Calculations on BaZnF<sub>4</sub> (Pnma) with r2SCAN meta-GGA yield an elastic shear modulus of 27.1 GPa, an elastic modulus of 70.4 GPa, a Poisson's ratio σ of 0.30, a ρ of 5.23 g/cc, a bulk modulus B of 55.0 GPa and a universal anisotropic index of 0.77.
Calculations on LuUF<sub>6</sub> (Fm-3m) with HSE06 hybrid DFT yield a maximum absolute site-projected moment within U spheres of 2.50 Bohr magnetons.
Calculations on C<sub>16</sub>H<sub>11</sub>Cl<sub>3</sub>O<sub>5</sub> (P-1) with HSE06 hybrid DFT yield a calculated min. direct gap of 2.38 eV and a calculated band gap in the presence of spin-orbit coupling of 2.21 eV.
Calculations on UIn<sub>3</sub>Y<sub>3</sub>Se<sub>8</sub> (R-3m) with r²SCAN+rVV10 yield an atomic volume of 29.9 Å3/atom.
Calculations on Ca<sub>3</sub>Rh<sub>4</sub>P<sub>4</sub> (I-43m) with r2SCAN meta-GGA yield an imaginary part of the interband dielectric function at 3 eV of 9.6 and an imaginary part of the interband dielectric function at 5 eV of 6.0.
Calculations on Ca4AsI5 (C2/m) with r²SCAN+rVV10 yield an effective mass of holes in the b direction of 0.39 mₑ, a hole effective mass at 4 degrees from the crystallographic c direction of 5.3 mₑ and a hole effective mass at 4 degrees from the direction perpendicular to the bc plane of 18 mₑ.
Calculations on ScMgAgIn (F-43m) with r2SCAN meta-GGA yield an atomic volume of 20.3 Å3/atom.
With r2SCAN meta-GGA, we obtain for Re<sub>3</sub>N (P-6m2) a real dielectric function ε<sub>1</sub>(633 nm) of 12 and a dielectric loss factor ε″ at 633 nm wavelength of 17.
Calculations on CsPbRhCl<sub>6</sub> (P312) with r²SCAN+rVV10 yield a cesium electric field gradient (V<sub>zz</sub>) of -5.39 ×10²¹ V/m², an EFG asymmetry parameter η at the Cs site of 0.00, a Cs NQCC (absolute value) of 0.447 MHz, a maximum cesium nuclear quadrupole resonance (NQR) frequency of 0.096 MHz, a lead electric field gradient (V<sub>zz</sub>) of 13.6 ×10²¹ V/m² and an EFG asymmetry parameter η at the Pb site of 0.00.
With r2SCAN meta-GGA, we obtain for Pd<sub>3</sub>Ag<sub>2</sub>Zn (Cmmm) a bare plasma frequency ω<sub>pl</sub> of 5.73 eV, a r.m.s. Fermi speed of 9.89 ×10⁵ m/s, a ρ<sub>0</sub> × λ of 15.6 ×10⁻¹⁶ Ω m², a lowest Drude plasma frequency of 5.52 eV, a largest intraband plasma frequency of 5.99 eV and a ρλ along the most favorable axis of 14.6 ×10⁻¹⁶ Ω m².
With r2SCAN meta-GGA, we obtain for Sc<sub>3</sub>InO (Imma) a real dielectric function ε<sub>1</sub>(633 nm) of 0.44 and a dielectric loss factor ε″ at 633 nm wavelength of 15.
Calculations on Ti3MnCo2 (P4/mmm) with r2SCAN meta-GGA yield a ρλ along the worst axis of 14.9 ×10⁻¹⁶ Ω m² and a degree of spin polarization of the current of 39 %.
Calculations on Fe<sub>5</sub>Zn<sub>4</sub> (I4/mmm) with r2SCAN meta-GGA yield a site-projected magnetic moment of Zn of -0.06 Bohr magnetons.
Calculations on URh₂Rb₂S₆ (C2/m, No. 12) with r²SCAN shifted to the HSE06 gap yield a refractive index along c* at a wavelength of 589 nm of 2.42, a refractive index at 589 nm for light polarized at 23° to b of 3.04 and a n (λ = 589 nm, E at 23° to a) of 3.24.
With r2SCAN meta-GGA, we obtain for Ni5Pt6As (Immm) a ρλ along the worst axis of 13.8 ×10⁻¹⁶ Ω m² and a degree of spin polarization of the current of 53 %.
Calculations on Ir<sub>3</sub>AuBi<sub>8</sub> (R-3) with r²SCAN+rVV10 yield an elastic constant C<sub>11</sub> of 126 GPa, an elastic constant C<sub>12</sub> of 66.3 GPa, an elastic constant C<sub>13</sub> of 84.7 GPa, an elastic constant C<sub>33</sub> of 136 GPa, an elastic constant C<sub>44</sub> of 30.2 GPa and an elastic constant C<sub>14</sub> of 8.1 GPa.
With r2SCAN meta-GGA, we obtain for Sc<sub>3</sub>Fe (Cmcm) a largest sphere-integrated spin magnetic moment of 2.04 Bohr magnetons.
With r²SCAN+rVV10, we obtain for C<sub>4</sub>H<sub>4</sub>N<sub>2</sub>OS (P2<sub>1</sub>/c) an E(VB) − E(VB−1) of 0.00 eV.
With r2SCAN meta-GGA, we obtain for CeCu4Al8 (I4/mmm) an atomic volume of 15.3 Å3/atom.
With r2SCAN meta-GGA, we obtain for Sr<sub>4</sub>Al<sub>3</sub>Sn (Pmm2) a net spin moment with SOC of 0.59 μB per formula unit.
With r2SCAN meta-GGA, we obtain for Y5ZrAs6 (C2/m) a shortest Zr–As bond length of 2.80 Å and a shortest Y–As bond length of 2.87 Å.
Calculations on Zr<sub>2</sub>Bi (C2/m) with r2SCAN meta-GGA yield an atomic volume of 24.4 Å3/atom.
Calculations on Y2MgMnO6 (C2/m) with r²SCAN+U yield an energy above the convex hull of 49 meV atom⁻¹ and a ρ of 5.38 g/cc.
With r2SCAN meta-GGA, we obtain for Ir<sub>3</sub>CuGa<sub>4</sub> (I4/mmm) a heat of formation of -0.34 eV/atom.